DFT results

MgHg4Se2Te3 [R3m, rhombohedral]
functional: MACE-MPA-0 (machine-learned potential)
lowest zone-centre optic mode frequency (negative when imaginary): 18.17 1/cm

Sn2TiGa3N2 [P3m1, trigonal]
functional: DFT (PBEsol)
heat of formation: -0.22 eV per atom

CN6O [Pnma, orthorhombic], pressure: 2 GPa
functional: r2SCANh
computed energy gap: 4.50 eV

Pb4Cd2Se5Te [P-3m1]
functional: B3LYP
computed direct band gap: 1.447 eV